First-principles data

gaseous MnCl2 was studied in PBE0-D3(BJ), where its Mn-Cl distance (centre to ligand) equals 2.174 Å, its intrinsic atomic orbital charge on the central Mn equals 1.27 e and its Bader charge on the central Mn equals 1.34 e.